Within r²SCAN, InTiSe2 (R-3m) is found to have a saturation magnetisation μ_0M_s of 0.023 T and a spin polarization P at the Fermi energy of 21 %.
Within r²SCAN, ScHfCuZn (F-43m) is found to have a saturation magnetisation μ_0M_s of 0.14 T and a spin polarization P at the Fermi energy of 36 %.
Within r²SCAN+rVV10, rhombohedral UH2Cl2 (#166) is found to have a saturation magnetisation μ_0M_s of 0.29 T.
cubic RuCoCrSi (#216) was studied in r²SCAN, where its saturation magnetisation μ_0M_s equals 0.73 T and its spin polarization P at the Fermi energy equals 100 %.